First-principles data

[r2SCAN+rVV10] HfMnSc2Se6 in P-1: theoretical VBM–CBM gap = 1.1 eV
[DFT (r2SCAN)] Na2PbTc in F-43m: theoretical VBM–CBM gap = 0.0 eV
[r2SCANh] Li4MgMnN4 in I-42m: theoretical VBM–CBM gap = 0.6 eV
[DFT (r2SCAN)] Mn2PtSrTe6 in Pm: theoretical VBM–CBM gap = 0.0 eV